non-crystalline In–Ga–Zn oxide with [In]:[Ga]:[Zn] = 3:2:1, metal atom (of those within 4 Å) whose 1s level changes most at an O vacancy (charge +2) by HSE06 on r²SCAN geometries (remark: such values missed their lab check; a learned potential made the glass; most sites include a lasting rearrangement of the glass) => mean abs(C_Q) of ⁶⁷Zn for 9 sites with Zn as that atom 40.1 MHz, ⁶⁷Zn NMR quadrupolar coupling magnitude abs(C_Q), lowest of 9 Zn sites 19.5 MHz, unsigned ⁶⁷Zn QCC (C_Q), max. over 9 Zn sites 50.1 MHz, 1σ spread in the magnitude of C_Q(⁶⁷Zn) across 9 Zn sites 11.8 MHz, magnitude of the ⁶⁷Zn quadrupole coupling constant C_Q (e²qQ/h), mean of 4 sites bonded to 3 O 48.4 MHz, magnitude of the ⁶⁷Zn quadrupole coupling constant C_Q (e²qQ/h), mean of 4 sites bonded to 4 O 36.9 MHz
low-density a-InGaZnO4 model with ρ = 5.24 g·cm⁻³, metal atom (of those within 4 Å) whose 1s level changes most at interstitial H (charge +1) by HSE06 on r²SCAN geometries (remark: such values missed their lab check; a learned potential made the glass; some sites include a lasting rearrangement of the glass) => mean abs(C_Q) of ⁶⁷Zn for 16 sites with Zn as that atom 32.7 MHz, ⁶⁷Zn NMR quadrupolar coupling magnitude abs(C_Q), lowest of 16 Zn sites 13.3 MHz, unsigned ⁶⁷Zn QCC (C_Q), max. over 16 Zn sites 51.3 MHz, 1σ spread in the magnitude of C_Q(⁶⁷Zn) across 16 Zn sites 11.3 MHz, magnitude of the ⁶⁷Zn quadrupole coupling constant C_Q (e²qQ/h), mean of 12 sites bonded to 4 O 27.3 MHz